Simulation summary

DFT-PBEsol run on Br-doped Σ9 (114)[1-10] symmetric tilt grain boundary in bcc Mo, one impurity atom per 0.84 nm² (remark: only its sign in r2SCAN was checked against measurements) finished: change in Griffith work of interfacial separation per solute atom (Rice-Wang, negative if embrittling), solute kept at the site where cleavage finds it = -3.48 eV
r2SCAN+rVV10 with HSE06 band edges run on stibnite Sb2S3 (Pnma), substitutional oxygen on the sulfur site, 4c site, 3-fold coordinated by antimony, average site–Sb distance 2.63 Å (remark: a lower state may be missing; a charge may not be stable) finished: (0/2-) defect level above the top of the valence band = 1.59 eV, (0/2-) defect level below the bottom of the conduction band = 0.24 eV
r2SCAN on r2SCAN+rVV10 geometries run on carbon-doped oxide (SiCOH) with one CH3 per Si (amorphous Si22C22O33H66 model), reaction Si-O + H2S → Si-SH + H-O of one molecule with one Si-O bond, scissile bond 1.65 Å, one site picked for low product energy, Si reaction center bound to 3 O and 1 C, departing O bound to 2 Si at 128° from the scissile bond (remark: not checked against measurements; the glass is a bond-switching model) finished: E(pre-reaction complex) − E(empty glass) − E(free molecule) = 0.06 eV
DFT-PBEsol run on Ru (P63/mmc), random distribution of Ni on the Ru sublattice, c = 12.0/100 per lattice site finished: density = 12.3 g cm⁻³, volume change relative to the perfect crystal with the same number of lattice sites (uncertainty at least 0.5 percentage points) = -2.3 %